DFT results

crystal; symmetry; case; measured; functional; remark; calculated E_g [eV]
YCuSe2; P2/m; keeping the YCuS2 lattice; -; r²SCAN; -; 0.63
scrutinyite (plumbic oxide); -; uniaxial strain ε = +0.5% along [100]; unstrained PbO2 (β, P42/mnm): optical gap = 1.7 eV; HSE12+SOC; -; 0.83
ScTiCu; P4/nmm; -; -; PBEsol; -; 0.00
MgHgTe2; P3m1; -; -; HSE06; -; 0.92
TiAg2Al3; Pm; -; -; LDA; -; 0.00
InGa3P3Sb; P3m1; -; -; HSEsol+SOC; doubtful: so small a gap may close between the k-points; 0.10
In6P3AsSb2; P3m1; -; -; HISS; -; 0.35
Cd2Zn4SOTe4; C2; -; -; HSE06; -; 0.97
InGa3PSb3; Amm2; -; -; PBEsol; -; 0.00
HgSc2Se2Te2; C2; (001) plane strained biaxially by -1.5%; -; r²SCAN0; -; 2.56
LiC2HO2; P-1; uniaxial strain ε = -1.5% along [100]; -; HSE06; -; 4.41
PtRh2Zn; Cmmm; -; -; HSE06; -; 0.00
ZrW2C; P63/mmc; -; -; HSE12s+SOC; -; 0.00
Ca6SeTe5; C2/m; -; -; DD-RSH-CAM+SOC; -; 2.50
InGaBP3; P63mc; -3% (0001) biaxial strain, out-of-plane dimension fixed; -; optB88-vdW; -; 0.00
Hf2ZnC; P63/mmc; -; -; WC; -; 0.00